Simulation summary

hydroxylated m-HfO2(001) with 7.6 bridging OH per nm², reaction O-H* + O-Ta(NMe2)4* → (O)2Ta(NMe2)3* + HNMe2 (later ligand exchange; following O-H* + Ta(NMe2)5 → O-Ta(NMe2)4* + HNMe2; the grafted Ta is bonded to two O and one OH of the surface), 1.06 nm² cell by RPBE//r2SCAN+rVV10 (remark: not checked against measurements) => reaction energy (to the separated products, at the best site found) -2.36 eV, reaction energy (to the adsorbed products, before desorption) -0.94 eV
otherwise clean GaN(10-10), with one Mg atom in the nearest like top site that isn't bonded to the site, reaction CH3* + H* → CH4(g) (recombinative desorption) at two bonded surface atoms (Ga-CH3 and N-H), 1.32 nm² cell by RPBE//r2SCAN+rVV10 (remark: not checked against measurements) => reaction energy (to the separated products) 0.95 eV, reaction energy (to the adsorbed products, before desorption) 1.05 eV, desorption energy of the gaseous product -0.10 eV
(111)-oriented germanium in which every top surface atom carries one H atom, etch step (*Ge)2GeH2 → the surface without it + GeH2(g) (GeH2 leaving; once the site has reacted with 1 H2), 1.25 nm² cell by r2SCAN+rVV10 (remark: this method missed its lab check on desorption; includes the relief of any strain from the step before) => reaction energy (to the separated products) 3.45 eV
Si0.5Ge0.5(100)-(2×1) with one F per dimer atom, etch step (*Ge)GeF3 + H(g) → *Ge• + GeHF3(g) (H• breaking the last Ge-Ge back bond; once the site has reacted with 2 F2), 1.22 nm² cell by HSE06-D3(BJ)//r2SCAN+rVV10 (remark: not checked against measurements; its electronic state is in doubt; one random arrangement of the alloy) => reaction energy (from the separated reactants to the adsorbed products, before desorption) -1.76 eV, desorption energy of the gaseous product 0.60 eV
reaction Cu(CH3)* → Cu* + CH3* on Al/Cu-terminated θ-CuAl2(101) by optB88-vdW//rev-vdW-DF2 (remark: this method puts whole depositions too far uphill) => reaction energy (each species adsorbed separately) -0.30 eV
surface reaction COH* → OH* + C* on ZrSi2(021) terminated by silicon (axes c < a < b) by r2SCAN+rVV10//rev-vdW-DF2 (remark: not checked against measurements) => reaction energy (each species adsorbed separately) -2.23 eV
ligand dissociation Zn(C2H5)(acac)* → acac* + Zn(C2H5)* on the (111) facet of Pt, acac: acetylacetonate by rev-vdW-DF2 (remark: this method puts whole depositions too far uphill; a bond is so stretched that an adsorbate may be little more than its pieces; a pose with a barely broken bond is lower) => reaction energy (each species adsorbed separately) 0.48 eV
reaction Ir(EtCp)(chd)* + O* → Ir(EtCp)* + cyclo[CH(O)CHCH2CH2CHCH]* on Ir(100), chd: 1,3-cyclohexadiene by optB88-vdW//rev-vdW-DF2 (remark: this method puts whole depositions too far uphill; an adsorbed state has a lower form, perhaps behind a barrier) => reaction energy (each species adsorbed separately) -3.70 eV
surface reaction Ir(PF3)* ⟶ Ir* + PF3* over Si-terminated IrSi (011) (b < a < c) bearing 16.5 Si per nm² of precoverage, 1.57 nm² cell by rev-vdW-DF2 (remark: this method puts whole depositions too far uphill; the surface itself rearranges; the layer rearranges into a higher form than its reference, and a lower one may exist) => reaction energy (each species adsorbed separately) 0.83 eV
the reaction Ta(CH3O)4(NH)* → Ta(CH3OH)(CH3O)3N* on N-terminated ε-TaN(10-11) by rev-vdW-DF2 (remark: this method puts whole depositions too far uphill) => reaction energy (each species adsorbed separately) 0.52 eV
Al(CH3)I2* dissociating to Al(CH3)I* + I* on Al/Cu-terminated η2-CuAl(001) (b < c < a) by optB88-vdW//rev-vdW-DF2 (remark: this method puts whole depositions too far uphill) => reaction energy (each species adsorbed separately) 0.10 eV
GaN(0001), with three Cl for every four top Ga atoms, ligand transfer Cl* + HCOOH → HCOO* + HCl, which hands HCOO to a top Ga atom (originally bonded to 3 N and 2 Cl), 1.05 nm² cell by rev-vdW-DF2//r2SCAN+rVV10 (remark: not checked against measurements; other bonds change too; the polar slab has an unscreened field) => reaction energy (from the separated reactants to the adsorbed products, before desorption) 0.64 eV